When an O atom (neighbours Ga at 1.86 Å (which has 5 O), Ga at 1.94 Å (5 O), Zn at 1.99 Å (5 O), Zn at 2.16 Å (5 O); 2.51 Å from the defect) at interstitial H (charge 0; as H on metal; nearest metals Zn at 1.7 Å, Zn at 2.4 Å, Ga at 2.6 Å, Zn at 2.9 Å and Ga at 3.0 Å) in amorphous oxide of Ga and Zn in the atomic ratio 1:1 is calculated with LAK on r2SCAN geometries (remark: a learned potential made the glass; this form is never the stable one in HSE06), the integrated s spin density within the atom's PAW sphere is 0.005 electrons and the spin-up minus spin-down p occupancy of the atom's PAW sphere is 0.088 electrons.
When S migration by the interstitial mechanism in TiSi2 (Fddd) (at rest S takes a site of Si and pushes that atom out, with a the shortest axis and c the longest, in the fastest direction, along [001], under 1 bar of S2, as if the solution stayed dilute and no compound formed) is calculated with RPBE + harmonic transition-state theory on rescaled r2SCAN geometries and vibrations (remark: not checked against measurements), the common logarithm of the permeability coefficient in atoms per metre per second at 100 °C is -24.8, the common logarithm of the permeability coefficient in atoms per metre per second at 400 °C is -5.8 and the common logarithm of the permeability coefficient in atoms per metre per second at 800 °C is 3.0.